substitutional Ag on the Al site at the Σ3 (112)[1-10] symmetric tilt grain boundary of CsCl-type NiAl, one solute atom per 0.80 nm² by RPBE (remark: not checked against measurements) -> solute segregation energy to the energetically preferred site from a substitutional site in bulk NiAl (negative if bound) -0.35 eV